First-principles data

Crystal	Symmetry	Case	Functional	Remark	Result	experimental value
Pd4Cu5	I4/mmm, no. 139	-	EAM (force field)	-	shear modulus (Hill average) 36.41 GPa; Young's modulus (Hill average) 100.8 GPa; elastic constant C11 211.9 GPa; elastic constant C12 91.20 GPa; elastic constant C13 134.5 GPa; elastic constant C33 163.4 GPa	-
Ca3GeN	Pm-3m, no. 221	neutral missing N atom, vs. pure elements, 35 atoms/cell	DFT-LDA	doubtful: it includes the strain energy of another functional's geometry	formation energy 1.70 eV	-
MgZrTa2O8	P2, no. 3	neutral missing Ta atom (site 1 of 2), supercell of 24 atoms	DD-r2SCANH	doubtful	theoretical widest gap near the Fermi level 2.103 eV	-
Mo2Cr3Fe	R-3m, no. 166	neutral missing Cr atom, vs. pure elements, 24 atoms/cell	SevenNet-0 (machine-learned potential)	-	formation energy 1.30 eV	-
CaAuAs	P31m, no. 157	-	r²SCAN	-	theoretical gap between filled and empty levels 0.000 eV	-
MgSiO3 post-perovskite	Cmcm, no. 63	Ge substitutional on Si, site fraction 1/6	HSE	-	theoretical widest gap near the Fermi level 6.449 eV; theoretical gap between filled and empty levels 6.449 eV	undoped MgSiO3 (enstatite, Pbca): band gap = 8.8 eV (300 K, normal-incidence specular reflectance)
AuAlS2	C2/c	(001) surface, 14.6 Å film	HSE	-	electron affinity 3.85 eV	-
Ti4AuInN2	P-6m2, no. 187	neutral missing N atom, supercell of 32 atoms	r²SCAN	-	mean outward shift of the defect site's first shell of neighbours 0.058 Å; largest shift of a host atom 0.073 Å	-
PbTe2	I4/mcm, no. 140	(100)-oriented surface, film 6.9 angstroms in thickness	GGA-PBEsol	-	surface energy 0.31 J/m²	-
LaNiCuSi2	P4/nmm, no. 129	(100)-oriented surface, film 4.1 angstroms in thickness	PBEsol+DMFT	-	largest lasting moment of a d shell in the paramagnet 0.029 μB; largest instantaneous moment of a d shell 1.005 μB; mass enhancement of the quasiparticles 1.045	-
YPdZn4	F-43m, no. 216	Ta substitutional on Y, site fraction 1/4	GGA-PBEsol	-	substitution energy 2.07 eV	-
HfPtPd2	Cmcm	neutral Pd vacancy, 32-atom cell	r²SCAN	-	mean outward shift of the defect site's first shell of neighbours -0.035 Å; largest shift of a host atom 0.074 Å	-
W3MoGe4Si4	P4mm, no. 99	neutral missing Mo atom, supercell of 48 atoms	GGA-PBEsol	-	density of states within about 0.4 eV of the Fermi level 0.218 states/eV per atom	-
Ca3Pd2Ag7	R-3m, no. 166	-	PET-OMat-S (machine-learned potential)	-	shear modulus (Hill average) 21.53 GPa; Young's modulus (Hill average) 58.25 GPa; elastic constant C11 97.12 GPa; elastic constant C12 53.62 GPa; elastic constant C13 46.29 GPa; elastic constant C33 108.1 GPa	-
MgNbZn2	P4/mmm, no. 123	neutral Mg-on-Nb antisite defect, supercell of 32 atoms	optPBE-vdW	-	density of states within about 0.4 eV of the Fermi level 0.363 states/eV per atom	-
Sc5As4Se	I4/m	-	HISS	-	theoretical band gap 0.00 eV	-